Computed values

optB88-vdW//rev-vdW-DF2 predicts that the reaction RuCl4* + Al* → RuCl3* + AlCl* on Ru(0001) precovered with 13.8 Al per nm² (simulation cell of 1.02 nm² in the surface plane) (remark: the same calculation in rev-vdW-DF2 missed its lab check on clean surfaces' barriers; the surface itself rearranges; the barrier may be too low, as DFT didn't follow the whole path) has a transition-state energy relative to the separately adsorbed reactants of 0.89 eV and a change in transition-state energy from the clean surface, with both energies relative to the gas of 1.35 eV.